Simulation summary

Calculations on oxygen-deficient, lanthanum-doped HfO2 in the tetragonal P42/nmc structure (compensating vacancies on 1.56% of O sites, dopants on 6.25% of cation sites and filling one by one the adjacent cation layers stacked along b of the polar cell) (variable-cell relaxation to zero stress, Hf30La2O63 supercell) with DFT (LDA) (remark: not checked against measurements; the tetragonal cell is distorted, and is tetragonal only on average) yield a smallest of the three pseudocubic lattice parameters of 5.061 Å, a length of the middle pseudocubic axis of 5.079 Å and a length of the longest pseudocubic cell edge of 5.081 Å. Calculations on Sc,P co-doped antipolar orthorhombic Pbca HfO2 with 9.38% Sc and 9.38% P on the cation sites (σ = 0, single SQS configuration, Hf26Sc3P3O64) with r²SCAN+rVV10 (remark: not checked against measurements) yield a smallest of the three pseudocubic lattice parameters of 5.020 Å, a length of the middle pseudocubic axis of 5.069 Å and a length of the longest pseudocubic cell edge of 5.214 Å. Calculations on P21/c-phase HfO2 doped with magnesium (3.12% of cations), with oxygen vacancies on 1.56% of oxygen sites for charge compensation and on another 1.56% without compensation (σ = 0, single SQS configuration, Hf31MgO62) with DFT-PBEsol (remark: not checked against measurements) yield a smallest of the three pseudocubic lattice parameters of 5.098 Å, a length of the middle pseudocubic axis of 5.166 Å and a length of the longest pseudocubic cell edge of 5.265 Å. Calculations on tetragonal (P42/nmc) Hf0.25Zr0.75O2 with Si on 3.12% of the cation sites (stress-free, one quasi-random Zr24Hf7SiO64 cell) with DFT (LDA) (remark: not checked against measurements) yield a smallest of the three pseudocubic lattice parameters of 5.022 Å, a length of the middle pseudocubic axis of 5.023 Å and a length of the longest pseudocubic cell edge of 5.086 Å.